Calculated properties

gas-phase reaction GaH2(NMe2) → GaH3 + MeN=CH2 by PBE0-D3(BJ) → absolute wavenumber of the transition state's imaginary normal mode 665 1/cm, breaking C-H bond length in the transition state 1.718 Å, breaking Ga-N bond length in the transition state 2.072 Å, internuclear distance of the partially formed Ga-H bond in the activated complex 1.696 Å
perovskite GdScO3, (001) film at +3% biaxial strain, space group Cc, pseudocubic axes a ≤ b by LDA (remark: the same calculation in r2SCAN+rVV10 missed its lab check; r2SCAN+rVV10 missed a lab check of how strain shifts anatase's soft mode) → a-axis soft-mode frequency 286 1/cm, frequency of the soft mode polarized along b 286 1/cm, soft-mode frequency along the c axis 195 1/cm, soft-mode share of the a-axis lattice permittivity 0.22, Δε_soft/ε_ion along b 0.25, relative contribution of the soft mode to the lattice dielectric constant along c 0.17
amorphous Al2O3 with a surface OH density of 7.2 nm⁻², Cl atom (bonded to Si; one of 2 alike) of intact adsorbed SiCl2, coverage 0.90 × 10¹⁴ cm⁻² by PBEsol ΔSCF on r²SCAN+rVV10 geometries (remark: its lab check passed, but had no case like this; one small patch, and a learned potential made the glass; the surface is metastable, as it has a lower form; at best metastable, as a reacted form is lower; a bond of the surface opens) → BE(Cl 2p3/2) relative to E_vac of the surface prior to adsorption (single-line experimental calibration) 203.87 eV
180° DW on (10-10) in wurtzite-type ZnSe, zigzag IDB*, -3% biaxial strain in the c-plane by LDA on r²SCAN+rVV10 geometries (remark: not checked against measurements) → DW energy 191.9 mJ/m², barrier to domain-wall propagation by one step, whole wall moving together 319.2 mJ/m²
adsorbate reaction BBr* + H* ⟶ HBr* + B* on the (321) surface of molybdenum by optB88-vdW//rev-vdW-DF2 (remark: not checked against measurements) → reaction energy at infinite separation of the adsorbed species 1.74 eV
Ru(0001), with a quarter layer of O in hcp hollows (2×2), Si atom (bonded to N and 3 C) of intact adsorbed SiMe3(NEt2), coverage 0.99 per nm² by RPBE ΔSCF on r²SCAN+rVV10 geometries (remark: not checked against measurements; the hole is probably overscreened in this small cell) → core-level Si 2p3/2 binding-energy shift (relative to Si bonded to N and 3 C in gaseous SiMe3(NEt2), after adding the adsorbate-free surface's work function) -0.16 eV
phosphosilicate glass with one P to eight Si (modelled as Si32P4O74), reaction P-O + H2 → P-H + H-O of one molecule with one P-O bond, at one 1.55 Å bond picked for a low transition state, with the attacked P bonded to 4 O, and the leaving O to 1 P and 1 Si at an angle of 147° to the bond, before the molecule comes by r²SCAN+rVV10 (remark: the glass is a bond-switching model) → q_Bader(attacked P) 3.77 e, net Bader charge on the departing O -1.60 e
Si(001)-(2×1):Cl, reaction SiH2(g) + Cl* → SiH2Cl* (insertion in a surface bond) at a surface Ge atom next to Si, 2.36 nm² surface cell by r²SCAN+rVV10 → ΔZPE‡ (transition state minus adsorbed state) -0.04 eV